{"formula": "Hf–Hg pair (neutral atoms, isolated)", "case": "lowest electronic state found, relative to the separated-atom limit", "xc": "scalar-relativistic r2SCAN", "remark": "not checked against measurements", "interatomic potential at 1 Å [eV]": 313.9}
{"formula": "Ta–Hg pair (neutral atoms, isolated)", "case": "lowest electronic state found, relative to the separated-atom limit", "xc": "scalar-relativistic r2SCAN", "remark": "not checked against measurements; lacks spin-orbit coupling, which matters here", "interatomic potential at 1.2 Å [eV]": 129.1, "interatomic potential at 1.3 Å [eV]": 84.01, "interatomic potential at 1.4 Å [eV]": 55.30, "interatomic potential at 1.5 Å [eV]": 36.67, "interatomic potential at 1.6 Å [eV]": 24.36, "interatomic potential at 1.8 Å [eV]": 10.58}
{"formula": "La–Re pair (neutral atoms, isolated)", "case": "lowest electronic state found, relative to the separated-atom limit", "xc": "scalar-relativistic r2SCAN", "remark": "not checked against measurements; r2SCAN's free La atom has a configuration that isn't the lowest in CCSD(T); lacks spin-orbit coupling, which matters here", "interatomic potential at 1.1 Å [eV]": 191.6, "interatomic potential at 1.2 Å [eV]": 117.8, "interatomic potential at 1.3 Å [eV]": 71.67, "interatomic potential at 1.4 Å [eV]": 42.64, "interatomic potential at 1.5 Å [eV]": 24.28, "interatomic potential at 1.6 Å [eV]": 12.74}
{"formula": "Os–Tl pair (neutral atoms, isolated)", "case": "lowest electronic state found, relative to the separated-atom limit", "xc": "scalar-relativistic Hartree-Fock", "remark": "not checked against measurements; lacks spin-orbit coupling, which matters here", "interatomic potential at 2 Å [eV]": 6.126, "interatomic potential at 2.2 Å [eV]": 2.248, "interatomic potential at 2.4 Å [eV]": 0.529}